1. Pb3CdSeTe3 [Amm2, No. 38]: DFT-LDA (remark: without LO-TO splitting) top optical phonon 139 cm⁻¹
2. SrLa2S2F4 [I4/mmm, No. 139]: HSE06 hybrid DFT lowest optical phonon at the zone centre (negative if imaginary) 72.44 cm⁻¹
3. GaAlB2N4 [Pm, No. 6]: HSE06 hybrid DFT calculated band gap 5.28 eV
4. CdSb2 [I4122], -1.5% biaxial strain in the (110) plane: HSE06 hybrid DFT calculated band gap 0.49 eV
5. Al2Ru [Pmmm, No. 47]: DFT (PBEsol) volume 13.8 Å³ per atom
6. Ta4SiCN2 [Pmm2, No. 25]: rev-vdW-DF2 (remark: doubtful: the average over energy may be far from the value at the Fermi level itself, and can even change the other way) density of states within about 0.2 eV of the Fermi level 0.334 states/eV per atom
7. chalcopyrite zinc silicon phosphide [I-42d, No. 122], -3% strain along the [110] axis, no transverse cell relaxation: HSE06 hybrid DFT calculated band gap 1.92 eV [measured: unstrained ZnSiP2 (chalcopyrite, I-42d): band gap = 2.07 eV]
8. sodium cyanide phase III: PET-OMAD-S (machine-learned potential) volume 15.8 Å³ per atom
9. NbNi3 [Pm-3m, No. 221]: r2SCAN meta-GGA density of states within about 0.2 eV of the Fermi level 1.477 states/eV per atom, mean Fermi velocity 1.690 10⁵ m/s, spin polarisation near the Fermi level 58.14 %, largest spin moment on one atom 0.322 μB
10. Heusler TiFe2Sn [Fm-3m, No. 225]: HSE06 hybrid DFT calculated band gap 1.62 eV
11. Ca2S3O3 [C2, No. 5]: DFT (PBEsol) volume 16.9 Å³ per atom
12. In3AlP4 [R3m, No. 160]: GFN1-xTB (tight binding) volume 25.1 Å³ per atom
13. PtCuAl2 [I-4m2]: vdW-DF density of states within about 0.2 eV of the Fermi level 0.274 states/eV per atom, mean Fermi velocity 7.476 10⁵ m/s
14. ZrMnPt [P4/nmm, No. 129]: MS2 (remark: not the ground state) net moment 1.49 μB per atom
15. MgRuGa [Pmmm, No. 47]: DFT-LDA lowest optical phonon at the zone centre (negative if imaginary) 142.3 cm⁻¹
16. SrPdBi2O6 [R3]: SevenNet-l3i5 (machine-learned potential) volume 15.7 Å³ per atom
17. YTaAl [P4/nmm, No. 129]: MACE-MPA-0 (machine-learned potential) elastic constant C11 88.69 GPa, elastic constant C12 95.12 GPa, elastic constant C13 56.67 GPa, elastic constant C33 148.1 GPa, elastic constant C44 43.69 GPa
18. TiNbMn2 [P4/mmm]: r2SCAN meta-GGA density 7.581 g/cm³, mean distance to the nearest neighbour 2.610 Å, lattice constant a 3.018 Å, lattice constant c 6.027 Å, mean distance from the Ti site to its 8 nearest neighbours 2.608 Å
19. Be3MgS3Se [P3m1, No. 156]: r2SCAN meta-GGA (remark: doubtful) mean electron mass 0.53 electron masses
20. Sn2As2Te5 [P-3m1, No. 164], +2% (0001) biaxial strain, out-of-plane dimension fixed: DFT-LDA energy relative to the unstrained cell 8.378 meV/atom, mean in-plane stress, positive in tension 2.247 GPa
21. Cs3RbLi2P2 [Pm, No. 6], ε_[100] = -1.5%, uniaxial: HSEsol calculated band gap 1.53 eV
22. In4GeS3 [I4/mmm, No. 139]: r2SCAN meta-GGA lattice constant a 5.620 Å, lattice constant c 11.21 Å, density 5.892 g/cm³, mean distance to the nearest neighbour 2.792 Å, shortest distance from Ge to its first shell of neighbours 2.774 Å, longest distance from Ge to its first shell of neighbours 2.810 Å
23. Ra2YMoO6 [Fm-3m], +1.5% biaxial strain in the (001) plane: r2SCAN+rVV10 density of states within about 0.2 eV of the Fermi level 0.398 states/eV per atom, energy relative to the unstrained cell 6.601 meV/atom, mean in-plane stress, positive in tension 4.482 GPa
24. PbHg2Zn2Se5 [I-4m2, No. 119]: DFT (PBEsol) energy of formation -0.36 eV per atom
25. Hf2SiP3 [P-4m2]: rev-vdW-DF2 calculated band gap 0.00 eV
26. Ba3Mg2Cu2As4 [P-3m1, No. 164]: LDA+SOC energy of formation -0.87 eV per atom
27. Ti3Ru3GeSi2 [P-62m, No. 189]: PET-OMat-S (machine-learned potential) (remark: without LO-TO splitting) top optical phonon 403 cm⁻¹
28. CdBi2PbO6 [R3, No. 146]: r2SCAN meta-GGA volume 15.3 Å³ per atom
29. WMo2Se2Te4 [P3m1, No. 156], biaxial ε∥ = +1%, (0001) plane: r2SCAN+rVV10+SOC energy relative to the unstrained cell 2.631 meV/atom, mean in-plane stress, positive in tension 1.685 GPa
30. NaHgSbSe4 [I-4]: DFT (PBEsol) elastic constant C44 2.32 GPa
31. MgCd3Te4 [Pmm2, No. 25]: r2SCAN meta-GGA lattice constant a 4.629 Å, lattice constant b 9.243 Å, lattice constant c 6.521 Å, density 5.189 g/cm³, mean distance to the nearest neighbour 2.818 Å
32. Sn2PbSi [P-6m2, No. 187], keeping the Sn2GeSi lattice: DFT (PBEsol) density of states within about 0.2 eV of the Fermi level 0.225 states/eV per atom